First-principles data

Li on Ga's site in beta-Ga2O3 in C2/m (charge -1, spin 1/2, on the Ga site with 4 O at a mean 1.84 Å, about Cs symmetry, nucleus: Ga with 6 O at 1.84 to 2.13 Å, 4.3 Å from the atom with the most spin, mean of 2 alike) was studied in DD-PBE0 on HSE06 geometries (remark: the isotropic part lacks core polarization), where its ⁶⁹Ga isotropic hyperfine coupling equals -3.03 MHz and its anisotropic part (A∥ − a_iso)/2 of the ⁶⁹Ga hyperfine interaction equals 0.21 MHz. the gas-phase conversion of Si(OCH₃)₂(OH)₂ to Si(OCH₃)(OH)₃ via protonolysis by H₂O with release of CH₃OH was studied in ωB97X-D3(BJ), where its entropy of activation at 298 K with respect to the free reactants (singlet channel, 1 bar standard state) equals -181.7 J/(mol K) and its ZPE correction to the singlet barrier height measured from the isolated reactants equals 8.1 kJ mol⁻¹. Within r2SCAN meta-GGA, the C–Ga complex (CO–GaAl) in sapphire (Al₂O₃) (charge +2) is found to have a Bader charge of one O atom 4.4 Å from the defect center of -1.68 e and a Bader charge of one O atom 4.7 Å from the defect center of -1.68 e. The Al–Cu complex (Al(Hf)–Cuᵢ) in monoclinic HfO₂ (charge +1, spin 1/2, about C1 symmetry, nucleus: Cu with 5 O at 1.90 to 2.30 Å, 1 Al at 2.49 Å and 1 Hf at 2.69 Å, part of the defect and with the most spin) was studied in HSE06 hybrid DFT (remark: transition-metal guests' couplings missed their lab check; much of the isotropic part may be the PAW potential's error; the orbital term is left out, and may be large), where its ⁶³Cu HFC principal component of least magnitude equals -43.7 MHz, its principal copper-63 hyperfine component of intermediate magnitude equals -89.7 MHz, its largest-magnitude principal value of the ⁶³Cu hyperfine tensor equals -864 MHz and its core-shell contribution to the ⁶³Cu isotropic HFCC equals -204 MHz. Within HISS, C_O with added H near the a-HfO₂/a-InGaZn₄O₇ interface (0.2 Å into the amorphous HfO2 from interface 1) (remark: one site in one model; includes a wider rearrangement of the stack; an unsure charge correction; its depth differs with its charge; the passivant doesn't stay bonded at the defect; not checked against measurements) is found to have an energy change on passivation, atoms exchanged with H₂ molecules, Fermi level at midgap of amorphous InGaZn₄O₇ (negative if exothermic) of -1.24 eV. An In atom (bonded to 5 O; 3.22 Å from the defect) at an O vacancy with one H 2.8 Å away (charge -1; as H on metal; the missing O was bonded to 3 In; the metals nearest to the vacant site are In at 1.4 Å, Zn at 2.0 Å, Zn at 2.4 Å, In at 2.5 Å and Zn at 3.2 Å) in non-crystalline In-Zn oxide of metal composition In:Zn = 2:1 was studied in r2SCAN meta-GGA (remark: such values missed their lab check, which had only other elements; a learned potential made the glass; the structure isn't a minimum in HSE06; it may ionize in a larger cell; metals trap two of the electrons, and in HSE06 such forms are almost never as stable as charge +1), where its C_Q(¹¹⁵In) equals -157 MHz and its quadrupole asymmetry parameter η equals 0.29. The reaction Si-CH3 + H2S → Si-SH + CH4 of one molecule with one Si-CH3 bond in organosilicate glass (SiCOH) with one methyl group to three Si (modelled as Si30C10O55H30) (at one 1.84 Å bond picked for a low product, with the attacked Si bonded to 3 O and 1 C, and the leaving C to 3 H and 1 Si at angles of 110°, 111° and 112° to the bond) was studied in rev-vdW-DF2 on r2SCAN+rVV10 geometries (remark: barely checked against measurements; the glass is a bond-switching model; probably about 0.2 eV too low, to judge by coupled cluster on molecules), where its relative TS energy ΔETS (w.r.t. the gas-phase reactant and guest-free glass) equals 2.17 eV and its ΔE‡ relative to the molecule's lowest minimum beside the bond equals 2.64 eV. a regular near-interface Si–Si bond in SiO₂/Si₀.₇₅Ge₀.₂₅(001) (Si₀.₇₅Ge₀.₂₅ pseudomorphic to Si) (1.6 Å into the Si0.75Ge0.25 from interface 1, total charge 0, reaction: Si-Si + H2S → Si-SH + H-Si) was studied in r2SCAN meta-GGA (remark: one path at one site in one model; an end point may not be fully relaxed; the reactants have a lower arrangement; the products have a lower arrangement; not checked against measurements), where its total-energy change from initial to final state equals 1.05 eV.